{"formula": "monoclinic ZrTi5N6(010)", "sg": "C2/m, monoclinic", "case": "4.6 Å thin film", "xc": "r²SCAN+rVV10", "theoretical band gap [eV]": 0.0}